Task: estimate the optB86b-vdW result for Bi2SbTe (R-3m).
Answer: density of states within about 0.2 eV of the Fermi energy 0.659 states/eV per atom and mean Fermi speed 9.924 10⁵ m/s